| Formula | Space group | Case | Theory | Remark | Result |
|---|---|---|---|---|---|
| Pb₇S₃Se₄ | #12 | - | PET-OMAD-S (machine-learned potential) | - | formation enthalpy -0.53 eV atom⁻¹ |
| Sc₂O₂ClBr | - | 2D sheet | r2SCAN+D3(BJ) | doubtful | CBM depth below vacuum 3.99 eV |
| YNiO3 | Pnma | (001) surface, 5.1 Å film | r2SCAN+rVV10 | - | CBM depth below vacuum 5.63 eV |
| Hf₃Co₄Ge₂Si₂ | #71 | - | DFT-HSE06 | - | calculated electronic band gap 0.00 eV |